Simulation summary

tetragonal TiSrO3, Os(Ti) center, charge +2, spin 1, about C1 symmetry, nucleus: Sr with 12 O at 2.66 to 2.88 Å, 3.42 Å from the atom with the most spin, mean of 2 alike by r2SCAN on HSE06 geometries (remark: some of the distortion may be the host's own) => ⁸⁷Sr quadrupolar coupling constant C_Q 9.79 MHz, ∫(ρ↑ − ρ↓) dV over the atom's Voronoi cell 0.002 electrons
monoclinic ZrO2, C(O) center, O site with Zr coordination number 3 and average bond distance 2.09 Å, supercell moment 0 μB for charge +6, 1 μB for charge +5 by HISS (remark: it has rearranged away from the named sites; one charge is never the lowest (negative U); an unsure charge correction; this method missed its lab check) => trap level E_t − E_v (+6/+5) 3.54 eV, trap depth E_c − E_t (+6/+5) 2.60 eV
a Si dangling bond (backed by two Si and one Ge) near the interface of SiO2 on Si0.5Ge0.5(001) strained to Si, 0.8 Å into the Si0.5Ge0.5 from interface 2, total charge 0, reaction: Si-H + H2O → Si-OH + H2 by HISS (remark: one path at one site in one model; not checked against measurements) => barrier for the forward reaction 1.44 eV, reverse barrier 1.54 eV, energy change of the reaction (products minus reactants) -0.10 eV
reaction 4 Ru(Me-amd)2(CO)2(g) + 3 SiCl4(g) + 10 H2(g) → Ru4Si3(s) + 8 CH3NCCH2(g) + 4 C2H4(g) + 8 CO(g) + 12 HCl(g) + 8 NH3(g), Me-amd: N,N'-dimethylacetamidinate by CCSD(T) with measured sublimation enthalpies and rev-vdW-DF2's formation energy of the solid => reaction enthalpy at 298 K 20.76 eV
otherwise H-passivated Ge(001)-2×1 surface, reaction PH2* + H* → PH* + H2(g) (elimination from an adsorbed fragment; the group's H leaves with the other site's H) at the two atoms of one dimer (Ge-PH2 and Ge-H), 2.56 nm² supercell by RPBE//r2SCAN+rVV10 (remark: not checked against measurements; the path's product lies well above the lowest) => energy change of reaction, final state = separated products 1.75 eV, reaction energy to the adsorbed products, before desorption 1.76 eV, energy needed to release the adsorbed product into the gas phase -0.02 eV
ZrHfO4 in #7, Vac(O)-H(i) pair, on the O sublattice with 1 Hf and 2 Zr neighbours, average bond length 2.11 Å, total magnetization 1 μB for q = -2 and 0 μB for q = -3 by r2SCAN (remark: one charge would lose its carrier to a band; such barriers missed their lab check, and real ones can be far lower) => classical barrier for electron capture at charge state -2 (configuration-coordinate diagram) 0.31 eV
adsorbate-free monoclinic HfO2(001) surface, ordered monolayer of the thiol C6H5F9S (R-SH → RS* + H*, R = 1H,1H,2H,2H-perfluorohexyl, H* on a surface anion), packing density 2.53 molecules/nm², 2 per supercell by optB88-vdW on rev-vdW-DF2 geometries (remark: this kind of calculation missed its lab check; such changes were mostly too negative; the surface may rebuild to a lower form) => coating-induced vacuum level shift without band bending -0.12 eV
C in #227, Zn(C) center, charge +1, spin 3/2, about Td symmetry, nucleus: C with 4 C at 1.50 to 1.55 Å, 1.5 Å from the atom with the most spin, mean of 12 alike by HSE06 => A_iso(¹³C) -4.19 MHz, dipolar ¹³C hyperfine coupling constant T (A∥ = a_iso + 2T) 1.07 MHz, ∫(ρ↑ − ρ↓) dV over the atom's Voronoi cell 0.015 electrons, s-orbital spin population in the atom's PAW sphere -0.002 electrons, p-orbital spin population in the atom's PAW sphere 0.005 electrons
cubic BAs in F-43m, Ba on B's site by HSE06 (remark: not checked against measurements) => zero-phonon energy for hole capture at a centre of charge -1 0.98 eV, lattice relaxation energy for hole capture by the -1 charge state 0.18 eV, ⟨ħω⟩ (h⁺ capture, initial q = -1) 38 meV, lower limit on the Huang–Rhys factor for hole capture by a center of charge -1 4.8, classical energy barrier for hole capture by multiphonon emission at charge -1 0.88 eV, peak photon energy emitted if hole capture by the -1 charge state is radiative 0.80 eV
(2×2) phase of fcc-site O on Ir(111) at 1/4 ML coverage, C atom (bonded to 3 H, and to Ir of the surface) of intact adsorbed CH3, 0.98 nm⁻² coverage by r2SCAN ΔSCF on r2SCAN+rVV10 geometries => C 1s core-level binding energy relative to E_F (calibrated against one experimental peak) 282.35 eV
silver substituted on the Al sublattice at the symmetric (112)[1-10] tilt grain boundary in θ-CuAl2, GB solute coverage = 1.21 atoms nm⁻² by r2SCAN (remark: may include another fault beside the boundary; a lower structure may exist) => shortest Ag-Cu contact 2.67 Å, shortest Ag-Al contact 2.70 Å, increase in normal expansion over the pure, solute-free grain boundary 0.00 Å
(101) surface of α-cristobalite SiO2 with 4.9 Q³ silanols/nm², band of the symmetric C-H stretch of CH3 bonded to C (mixed with the symmetric C-H stretch of CH2 bonded to C and N; 2 modes per cell) at the reacting site after the step O-SiMe3* + SiH2(NEt2)2 → O-SiH2(NEt2)* + SiMe3(NEt2) (earlier: SiMe3(NMe2) binds at O-H and loses NMe2 as HNMe2), 1.6 nm² surface cell by PBEsol (remark: not checked against measurements; the product may have lower forms; rough, from few k-points) => in-plane IR intensity per cell (x + y) 14 km/mol
ZrN in #225, fluorine atoms randomly occupying nitrogen lattice sites, 12.0 defects per 100 lattice sites, i.e. 24% of the N sublattice by PBEsol (remark: many defects may have changed form on relaxing) => typical nearest-neighbor distance d(F–F) 2.32 Å, typical separation of F from its nearest N neighbour 2.84 Å, typical separation of F from its nearest Zr neighbour 2.17 Å, typical nearest-neighbor distance d(N–N) 3.19 Å, typical separation of N from its nearest Zr neighbour 2.18 Å, typical nearest-neighbor distance d(Zr–Zr) 3.04 Å
the reaction Mo(C6H6)2* → Mo(cyclo[CCHCHCHCHCH])(C6H6)* + H* on Si-terminated tetragonal MoSi2(112) precovered with 1.2 C6H6 per nm², 1.65 nm² cell by harmonic transition-state theory on RPBE//rev-vdW-DF2 (remark: may be too fast, as any rise to the separated fragments isn't counted) => common logarithm of the reaction probability per surface collision from the gas phase at 300 °C, layer blocking not included -20.8
NbB2 in #191, silicon diffusion by exchange with a vacancy, occupying the Nb lattice site, associated with a missing Nb atom by r2SCAN (remark: not checked against measurements; the ideal crystal is unstable in this method; a structure wasn't relaxed in its final electronic state) => vacancy–solute binding energy, positive for attraction 0.62 eV
reaction Co(iPr-amd)2(g) + CH3CH(CH3)OH(g) → Co(s) + 2 HiPr-amd(g) + CH3C(CH3)O(g), HiPr-amd: N,N'-diisopropylacetamidine, iPr-amd: N,N'-diisopropylacetamidinate by optB88-vdW//rev-vdW-DF2 (remark: this method missed its lab check, putting depositions too far uphill) => reaction energy from total electronic energies -0.94 eV, Gibbs free energy change at 200 °C for gaseous reactants and products each at 1 bar -2.02 eV, Gibbs free energy change at 300 °C for gaseous reactants and products each at 1 bar -2.23 eV, Gibbs free energy change at 400 °C for gaseous reactants and products each at 1 bar -2.45 eV
bixbyite In2O3 in #206, N(O)-Vac(In) pair, In site with O coordination number 6 and average bond distance 2.19 Å, supercell moment 1 μB for charge +3, 0 μB for charge +2 by HSE06 (remark: it has rearranged away from the named sites; one charge is never the lowest (negative U); the same atoms are lower as another defect; such barriers missed their lab check, and real ones can be far lower) => classical barrier for electron capture at charge state +3 (configuration-coordinate diagram) 0.36 eV
Mo/o-Hf0.5Zr0.5O2/Mo stack in short circuit ((001)-oriented Pca2_1 film, (110)-oriented metal), 8 cation planes thick, ordered alloy, bcc Mo strained to fit the film, abrupt single-domain model, polarization counted from cubic fluorite, with Zn in place of all the outermost cations and 1 O removed for each outermost cation at its top interface, polarized away from the top interface by PBEsol with a finer k-mesh on r2SCAN+rVV10 geometries (remark: the same calculation in HSE06 missed its lab check) => electron barrier Φ_e at the interface with negative bound polarization charge 2.10 eV, Φ_n (P pointing toward the interface) 1.15 eV, depth of the valence-band maximum below the electrode Fermi level (P away from the interface) 1.96 eV, hole injection barrier at the electrode to which the polarization points 2.91 eV
K_Ta substitutional defect in amorphous Ta39Al14N47, average over sites by r2SCAN (remark: not checked against measurements; a learned potential made the glass; other atoms move most in some hops; some hops don't start from their lowest state; some hops differ from the host atom's; only 2 sites gave a value; sites were chosen for an easy hop of the host's atom) => ΔE_a vs Ta self-diffusion, vacancy hop (barrier difference − binding) -0.72 eV
amorphous InGaZnO4 of low density (5.24 g/cm³), In atom (bonded to 5 O; 2.65 Å from the defect) at an O vacancy with one H 2.8 Å away (charge -1; as H on metal; the missing O was bonded to 2 Ga and 2 Zn; the metals nearest to the vacant site are Ga at 1.5 Å, Ga at 1.6 Å, Zn at 2.5 Å, Zn at 2.8 Å and Ga at 3.6 Å) by LAK on r2SCAN geometries (remark: such values missed their lab check, which had only other elements; a learned potential made the glass; metals trap two of the electrons, and in HSE06 such forms are almost never as stable as charge +1) => C_Q(¹¹⁵In) 216 MHz
α-Al2O3, F(O)-H(i) pair, M_tot = 1 μ_B at q = +3, M_tot = 0 μ_B at q = +2, metastable state at q = +3 by HISS (remark: the pair isn't bound at some charges; this method missed its lab check) => trap level E_t − E_v (+3/+2) 0.63 eV, trap depth E_c − E_t (+3/+2) 8.82 eV
C on O's site with added H near the interface of amorphous Al2O3 on amorphous InGaZnO4, 1.2 Å into the amorphous InGaZnO4 from interface 1 by HSE06 (remark: one site in one model; the passivant doesn't stay bonded at the defect; its depth differs with its charge) => total spin moment in charge state +7 0.00 μ_B
hexagonal La2O3 in P-3m1, Zr on La's site next to interstitial O, charge +1, at a 6-fold site of O, C1 symmetry by RPBE at r2SCAN's lattice => d(O–O) at the defect 1.472 Å
amorphous InZnO_x (In/Zn = 1/2), Zn atom (bonded to 4 O; 3.62 Å from the defect) (the higher in coupling of 2 such) at interstitial H (charge -1; as H on metal; nearest metals Zn at 1.7 Å, Zn at 1.7 Å, Zn at 2.6 Å, Zn at 2.7 Å and Zn at 2.9 Å) by LAK on r2SCAN geometries (remark: such values missed their lab check; a learned potential made the glass; usually not the lowest form at this charge; includes a lasting rearrangement of the glass) => nuclear quadrupole coupling constant C_Q of ⁶⁷Zn 11.3 MHz
undercoordinated As with two Ga neighbours and one As neighbour near the Al2O3/GaAs(001) interface with an As-terminated GaAs, 1.6 Å into the GaAs from interface 2, the lower As-terminated (001) face of GaAs against Al2O3, total charge 0, reaction: As-H → H in one of that atom's back bonds by r2SCAN + transition-state theory with a kT/h prefactor (remark: one path at one site in one model; the bonds that change differ from those named; the reactants have a lower arrangement; not checked against measurements) => log10 of the ZPE-corrected forward rate constant in s⁻¹ at 125 °C 7.7, log10 of the ZPE-corrected forward rate constant in s⁻¹ at 400 °C 10.0
the aqueous cleavage of the Ti-N bond of TiF3-NHTi(OH)3 (a cluster model of the oxidised surface of a nitride of Ti) by H3PO4, 3 further explicit waters, etchant at 1 mol/L, a path on which the metal first binds the new group by ωB97M-V/C-PCM//B3LYP-D4 (remark: this method missed its lab check; rough, as its top isn't a saddle; the metal has fewer neighbors than in many solids, so may react far more easily than its film; the metal may hold too few waters; ωB97M-V's barriers on metals are below measured ones; forms with a further bridge, which can be much lower, were left out) => effective activation Gibbs energy at 25 °C (maximum rise above the lowest preceding minimum, reactants included) 31.9 kJ/mol, base-10 logarithm of the per-bond Eyring rate in s⁻¹ at 25 °C and an etchant concentration of 1 mol L⁻¹ 7.2
a free-standing (001) film of 6 cation layers cut from polar orthorhombic (Pca21) ZrO2, polar axis c, 1×2 cell, with 2 × (OH⁻ added on the positive face and H⁺ added on the negative face), doped with 2 Ga for Zr and 1 O vacancy per 53 Å² cell, dopants in the middle layers by LDA on r2SCAN+rVV10 geometries (remark: not checked against measurements; the doped film is only metastable; includes a rearrangement of a face) => doping energy per Ga atom, β-Ga2O3 source and m-ZrO2 sink 0.831 eV per Ga
WO3 with an amorphous structure, reaction W-O + H2S → W-SH + H-O of one molecule with one W-O bond, at one 1.7 Å bond picked for a low product, with the attacked W bonded to 4 O, and the leaving O to 1 W, in the product by r2SCAN+rVV10 (remark: a learned potential made the glass; its cells are open ones, with large voids; the attacked bond doesn't fully break) => d(W–O) between the attacked and leaving atoms 1.78 Å, separation between the W under attack and the incoming molecule's S 2.33 Å, internuclear distance r from the transferred H to the S of the attacking molecule 3.43 Å, interatomic distance between the departing O and the migrating H 1.07 Å
O diffusion along the coincidence interface of Ir(111) with Al-terminated α-Al2O3(0001), matched at 3:1 surface cells, rotated by 30°, Al2O3 strained by -1.1% and -1.1% by r2SCAN (remark: this method missed its lab check; an idealized interface; the cell's two interfaces act on each other across the thin layer) => O_i migration barrier, [-101] direction 1.06 eV, O_i migration barrier, [1-21] direction 1.06 eV
O on N's site with added H near the interface of Al2O3 on GaN(0001), at a depth of 6.2 Å in GaN, measured from interface 2 between its N face (000-1) and Al2O3 by r2SCAN (remark: one site in one model; the passivant doesn't stay bonded at the defect; the same calculation in HSE06 missed its lab check) => +2/0 trap level above the GaN valence band edge 1.65 eV
4H-SiC in P63mc, Be on Si's site, 4H polytype, charge 0, spin 1, on the hexagonal site of Si, about Cs symmetry, nucleus: C with 3 Si at 1.87 Å and 1 Be at 2.07 Å, with the most spin, mean of 2 alike by r2SCAN on HSE06 geometries (remark: in a test radical the isotropic part was over 25% off the all-electron value) => A_iso(¹³C) 35.9 MHz, dipolar ¹³C hyperfine coupling constant T (A∥ = a_iso + 2T) 17.3 MHz
amorphous GaZnO_x (Ga/Zn = 5/1), Ga atom (bonded to 5 O; 3.63 Å from the defect) at an O vacancy holding one H (charge -1; as H on metal; the missing O was bonded to 2 Ga and 1 Zn; nearest metals Ga at 1.4 Å, Ga at 1.8 Å, Zn at 2.8 Å, Ga at 3.2 Å and Ga at 3.3 Å) by r2SCAN (remark: not checked against measurements; a learned potential made the glass; metals trap two of the electrons; without the cell's charged background, about 0.2 eV higher per unit of positive charge; with the core hole its sign may differ) => initial-state ΔBE(Ga 1s) vs. the Ga mean in the defect-free film -0.04 eV, initial-state ΔBE(Ga 1s) vs. the same atom without the defect -0.05 eV